Simulation summary

r²SCAN + defect scattering theory predicts that C at a vacancy of Ni near Ni on Al's site in Ni2Al3 in P-3m1 (single substitution at one Al site, Wyckoff 2d) (remark: not checked against measurements; another form has nearly the same energy) has a residual resistivity in the dilute limit (averaged over directions) of 29.9 μΩ cm per at.%, a residual resistivity in the dilute limit (along a) of 23.9 μΩ cm per at.% and a residual resistivity in the dilute limit (along c) of 42.0 μΩ cm per at.%.
DD-r²SCAN predicts that a substitutional Re impurity at the Ga site in CuAu-type InGaAs2 (net spin moment: 1 μB for charge +1, 0 μB for charge 0) (remark: such barriers missed their lab check, and real ones can be far lower) has a classical capture barrier from the configuration-coordinate curves (electron capture at charge +1) of 0.05 eV, a Marcus capture barrier (electron capture at charge +1) of 0.05 eV, a classical capture barrier from the configuration-coordinate curves (hole capture at charge 0) of 0.63 eV and a Marcus capture barrier (hole capture at charge 0) of 0.56 eV.
DD-PBE0 on HSE06 geometries gives a substitutional Pd impurity at the Zr site in monoclinic ZrO2 in P2_1/c (charge +1, spin 1/2, about C1 symmetry, nucleus: O with 3 Zr at 2.03 to 2.18 Å, 2.99 Å from the atom with the most spin) (remark: a lower, rearranged state exists) an isotropic ¹⁷O hyperfine coupling a of -3.29 MHz, an axial ¹⁷O hyperfine coupling b (A∥ = a + 2b) of -4.35 MHz, a quadrupole coupling eQVzz/h of ¹⁷O of -1.05 MHz and a net spin on the atom (in its Voronoi cell) of 0.024 electrons.
r²SCAN+rVV10 with HSE06 band edges gives a substitutional Pt impurity at the Ga site in GaAlSb2 in P-4m2 (ordered alloy) (remark: a charge may not be stable; a further charge may be stable) a lowest stable charge of -2 e.
PBEsol on r²SCAN geometries gives amorphous Si3N4 with one added Sb atom (q = -1 e, Fermi level in mid-gap, arithmetic mean over the global-minimum sites of the cells) (remark: not checked against measurements; a learned potential made the glass; the guest binds to a flaw of the glass in some cells; this method may prefer other sites) a solution energy (against bulk Sb) of 2.82 eV and a solution energy (against a free Sb atom) of -0.28 eV.
HSE06 at r²SCAN's lattice gives an interstitial C atom in zinc-blende GaAs in F-43m (charge +1, C2v symmetry, local vibrational mode: the highest of 2, mainly a stretch of Ga-C) a harmonic wavenumber (64-site cell, one k-point) of 762 cm-1.
PBEsol on r²SCAN geometries predicts that substitutional lithium on an zirconium site in a-Cu50Zr50 (arithmetic mean over sites) (remark: not checked against measurements; a learned potential made the glass; only 1 site gave a value; sites were chosen for an easy hop of the host's atom) has a binding energy to a neighbouring Zr vacancy (positive if they attract) of -0.09 eV and a barrier to hop into a neighbouring Zr vacancy of 0.27 eV.
HSE06 predicts that an O vacancy complexed with a substitutional Ge impurity at the La site in hexagonal La2O3 in P-3m1 (charge 0, spin 1/2, on the O site with 4 La at a mean 2.39 Å, about Cs symmetry, nucleus: O with 4 La at 2.32 to 2.57 Å, part of the defect, 3.39 Å from the atom with the most spin) (remark: this charge is never the stable one) has a principal ¹⁷O hyperfine value (smallest in size) of -3.99 MHz, a principal ¹⁷O hyperfine value (middle in size) of -4.12 MHz, a principal ¹⁷O hyperfine value (largest in size) of -10.5 MHz and a core-polarization part of the isotropic ¹⁷O hyperfine coupling of 1.59 MHz.
r²SCAN+rVV10 gives a freestanding HfO2 membrane with (011) faces and 8 cation layers, derived from the centrosymmetric Pbcn polymorph (planes indexed using lattice constants 4.9, 5.7, 5.2 Å, after adsorption of 2 H2O on each face of the 38 Å² cell) (remark: not checked against measurements; sensitive to the arrangement of H) a mean cation Bader charge in cation layer 7 (counted from the face with the higher vacuum level) of 2.67 e and a mean cation Bader charge in cation layer 8 (counted from the face with the higher vacuum level) of 2.64 e.
rev-vdW-DF2//r²SCAN+rVV10 predicts that the etch step *Ti + *OH + HBr(g) → *Ti-Br + H2O(g) (HBr turning OH into H2O; once the site has reacted with 1 HBr) on unmodified anatase TiO2(001) (1.28 nm^2 surface supercell) (remark: not checked against measurements; the surface is metastable, as it has a lower form) has a reaction energy (from the separated reactants to the separated products) of -0.15 eV.
LAK on r²SCAN geometries predicts that an O atom (bonded to 1 In and 2 Ga; 2.78 Å from the defect) at interstitial H (charge -1; as H on metal; nearest metals Ga at 1.7 Å, Zn at 1.9 Å, Zn at 2.6 Å, Ga at 3.1 Å and Ga at 3.3 Å) in amorphous 1:4:1 indium-gallium-zinc oxide (remark: such values missed their lab check; a learned potential made the glass; usually not the lowest form at this charge) has a quadrupole coupling C_Q of ¹⁷O of 4.85 MHz.
r²SCAN+rVV10 gives a surface O atom (bonded to 2 Si, and to Hf of the adsorbate; 0.5 Å below the adsorbate-free surface's top heavy atom) beside intact adsorbed HfCp(NMe2)3 on am-SiO2 with a surface F concentration of 4.1 at./nm² (areal coverage of 0.69 per square nanometer) (remark: one small patch, and a learned potential made the glass; the surface is metastable, as it has a lower form) a shortest bond length O-Si of 1.61 Å, a longest bond length O-Si of 1.81 Å and a bond length O-Hf (to the adsorbate) of 2.27 Å.
rev-vdW-DF2 gives the dissociation of adsorbed Hf(N(CH3)2)2(Cp) into adsorbed Hf(N(CH3)2)2 and adsorbed Cp on Hf/N-terminated HfN(100) (remark: this method missed its lab check; the barrier may be too low, as DFT didn't follow the whole path; a much lower path may exist; DFT didn't follow the whole path) an activation barrier from the adsorbed reactant of 1.21 eV.
rev-vdW-DF2 gives the dissociation of adsorbed SiH4 into adsorbed SiH3 and H on the Si-terminated C54-TiSi2(111) surface precovered with 10.3 CH3/nm² (cell cross-section 1.36 nm^2) (remark: this method missed its lab check on clean surfaces' barriers; the surface itself rearranges; the layer has a lower arrangement that the search missed; may include a further rebuilding of the surface) an activation barrier from the adsorbed reactant of 0.86 eV.
DD-RSH-CAM gives a substitutional W impurity at the In site in InAlP2 in P-4m2 a distance from the W atom to its nearest neighbour, P (charge -1) of 2.35 Å and a displacement of the W atom from the lattice site (charge -1) of 0.02 Å.
r²SCAN+rVV10 with HSE06 band edges + a polaron self-interaction correction predicts that a substitutional Na impurity at the Cd site in Mg3CdTe4 in P-43m (ordered alloy, under the most favorable growth conditions for the defect, Δμ_Na = -1.67 eV and Δμ_Cd = -0.94 eV relative to the elemental phases) (remark: not converged with the cell's size; not checked against measurements) has a formation energy with Fermi level at valence band top (charge 0) of 1.25 eV.
r²SCAN with HSE06 band edges gives an interstitial Si atom in Ga7AlAs8 in F-43m (ordered alloy, at the chemical-potential limit that minimizes the defect formation energy, μ_Si = 0 eV referenced to the element) (remark: a lower state may be missing; the guest may have taken a host atom's site; an unsure finite-size correction; not checked against measurements) a formation energy with Fermi level at valence band top (charge +4) of 2.60 eV.
HSE06 ΔSCF on r²SCAN+rVV10 geometries gives a C atom (in C6H6N; bonded to H and 2 C; one of 4 alike) of reacted aniline (split into C6H6N (on Si) and H (on N)) on clean β-Si3N4(10-10) surface (areal coverage of 0.76 per square nanometer) (remark: its lab check passed, but had no case like this; other products may be lower; less sure, as electrons probably drifted into a level that the hole pulls down) a core-level C 1s binding energy (from the vacuum level of the adsorbate-free surface, calibrated to one measured line) of 291.12 eV.
ωB97M-V/C-PCM//B3LYP-D4 predicts that the aqueous NH3-assisted hydrolysis of the Si-O bond of Si(OH)2-O in the ring Si(OH)2O(SiH2O)4 (a cluster model of SiO2) (extra explicit waters: 3, etchant: 1 M, mechanism: associative) (remark: this method missed its lab check) has a Gibbs energy of the reactant complex relative to the separated reactants (25 °C) of 13.0 kJ/mol, a Gibbs energy of the first transition state relative to the separated reactants (Si-O forms and H transfer, 25 °C) of 56.7 kJ/mol, a Gibbs energy of the intermediate relative to the separated reactants (adduct, 25 °C) of 42.2 kJ/mol, a Gibbs energy of the second transition state relative to the separated reactants (Si-O breaks, 25 °C) of 60.1 kJ/mol and a Gibbs energy of the product complex relative to the separated reactants (25 °C) of 23.7 kJ/mol.
HSE06 gives Cu on Zn's site next to Sn on Zn's site in wurtzite ZnO in P63mc (in its lowest form at each charge) (remark: its two charges lie on unlike sites or axes; not checked against measurements) a transition level above valence band (+2/+1) of 1.76 eV, a pressure coefficient of the transition level's height above the valence band (+2/+1) of 3 meV/GPa and a pressure coefficient of the transition level's depth below the conduction band (+2/+1) of 14 meV/GPa.
optB88-vdW//rev-vdW-DF2 predicts that the reaction SiCl4* → SiCl3* + Cl* on Ni-terminated δ-Ni2Si(100) (axes b < a < c) precovered with 15.3 Si per nm² (1.05 nm² cell) (remark: the same calculation in rev-vdW-DF2 missed its lab check on clean surfaces' barriers) has an activation barrier from the adsorbed reactant of 0.70 eV, a reverse activation barrier from the separately adsorbed products of 1.62 eV and an energy of the transition state relative to the gas-phase reactant of 0.10 eV.
BEEF-vdW on rev-vdW-DF2 geometries predicts that an ordered monolayer of the amine C8H19N (R-NH2 → RNH2*, R = octyl) on adsorbate-free Al(111) surface (3.63 × 10¹⁴ molecules/cm², 1 per cell) (remark: not checked against measurements) has a work function of the uncoated surface of 4.29 eV.
PBEsol predicts that the band of the antisymmetric C-H stretch of CH3 bonded to Ge (2 modes per cell) at the reacting site after the step GeH3CH3(g) → GeH2CH3* + H* (at the two atoms of one dimer (bare Si and bare Si)) on bare Si(001)-2×1 (supercell cross-section 2.4 nm²) (remark: the product may have lower forms) has a mean length of the stretching bonds of 1.101 Å.
optB88-vdW//rev-vdW-DF2 predicts that HCOO* on Ir(111) with C5H5 preadsorbed at 1.9 nm⁻² (cell cross-section 1.61 nm^2) (remark: the same calculation in rev-vdW-DF2 missed its lab check on clean surfaces; the layer has a lower arrangement that the search missed; the clean surface's cell may differ in width) has a change in adsorption energy from the clean surface (positive if weaker) of 0.02 eV.